Calculated properties

compound, space group, case, functional, remark, result
Sc6Pt4AlGa, C2/m, -, GGA-PBEsol, -, N(E) within ~0.4 eV of EF 0.595 states/eV per atom; excess enthalpy over a mechanical mixture of Immm Sc3Pt2Al and Immm Sc3Pt2Ga 0.911 meV atom⁻¹
MgSnSi2O6, -, "neutral Mg-on-Si antisite in a sheet, 30-atom cell", LDA, doubtful, electron affinity 4.58 eV
Cs2Te3, "Cmc2_1, No. 36", -, r²SCAN, -, a-axis length 8.709 Å; b 12.35 Å; c-axis lattice parameter 8.755 Å; density 4.577 g/cm3; average nearest-neighbor distance 3.222 Å; average Te nearest-neighbor distance 2.797 Å
WMo2CrN4, P-6m2, -, BEEF-vdW, doubtful: it includes the strain energy of another functional's geometry, heat of formation -0.29 eV atom⁻¹
AsP, -, ultrathin sheet, HSE, -, electron affinity 3.79 eV
Zr3GeO, "Cmcm, No. 63", "(100) facet, 3.5 Å slab", r²SCAN, -, γ_surf 1.73 J/m^2
Al3B2N4P, "Imm2, No. 44", -, PET-OMat-S (machine-learned potential), -, heat of formation -0.84 eV atom⁻¹
Hf2Ta3Nb2C7, "I4mm, No. 107", -, r²SCAN+SOC, doubtful: it includes the strain energy of another functional's geometry, heat of formation -0.84 eV atom⁻¹
SrAg2Zn, "R3m, No. 160", "(11-20) facet, 9.1 Å slab", GGA-PBEsol, -, workfunction 3.56 eV
Zr2Ru3NiGe3, "Amm2, No. 38", -, GGA-PBEsol, -, transverse wave speed cT in a polycrystalline solid 2.634 km s⁻¹; elastic-constant Debye temperature TD 355.3 K
SrZn2F6, C2/m, "(010) surface, 8.0 Å film", HISS, -, calculated smallest direct gap 7.900 eV
YbAuIn2, "Cmcm, No. 63", -, PET-OMat-S (machine-learned potential), -, bulk elastic modulus 76 GPa
In, P4132, -, r²SCAN, -, N(E) within ~0.4 eV of EF 0.406 states/eV per atom
Pt5Pd2Zn, "Pbam, No. 55", "Ag incorporated on the Pd sublattice, site fraction 1/8", HSE, -, N(E) within ~0.4 eV of EF 0.716 states/eV per atom
HfPd2Ag, "P4/mmm, No. 123", "(110) facet, 12.0 Å slab", LDA, -, N(E) within ~0.2 eV of EF 0.413 states/eV per atom
InAl3N3P, "P3m1, No. 156", "S incorporated on the P sublattice, site fraction 1/4", r²SCAN, -, a-axis length 3.375 Å; c-axis lattice parameter 11.25 Å; mean distance between the dopant and its 4 nearest neighbours 2.314 Å; relative change in volume per atom -0.151 %
HfTi2Ga2, "P4/mbm, No. 127", -, PET-OMAD-S (machine-learned potential), -, Hill shear modulus 64.95 GPa; Young's modulus (Voigt–Reuss–Hill average) 164.2 GPa; elastic stiffness coefficient c11 214.0 GPa; elastic stiffness coefficient c12 55.43 GPa; elastic stiffness coefficient c13 94.74 GPa; elastic stiffness coefficient c33 134.5 GPa
Mg4PdZn2, -, "(0001)-cut slab, slab thickness of about 7 Å, indexed in the ordered cell, Mg atoms nearest the surface replaced with In", optB88-vdW, -, calculated band gap 0.00 eV
AgCrP2S6, P2/c, -, rVV10, not the ground state, magnetic moment 0.30 μ_B/atom
MoFe2Pt3, P4/mmm, "(110) surface, 7.6 Å film", LDA, -, N(E) within ~0.2 eV of EF 1.040 states/eV per atom; spin polarisation in the vicinity of the Fermi level -26.92 %; maximum local spin moment 3.098 Bohr magnetons
Cd3HgS4, "Amm2, No. 38", -, HSE, -, heat of formation -0.61 eV atom⁻¹
low-temperature chromium triiodide, -, "ultrathin sheet, 2 monolayers", LDA, -, magnetic moment 0.75 μ_B/atom
Zn2In2O5, "R3m, No. 160", "(11-20) facet, 5.2 Å slab", r²SCAN+D3(BJ)-ATM, -, γ_surf 1.21 J/m^2
Na2LiRhH6, "Fm-3m, No. 225", "neutral Na vacancy, 40-atom supercell", vdW-DF2, -, total spin moment per cell 1 Bohr magnetons; maximum local spin moment 0.170 Bohr magnetons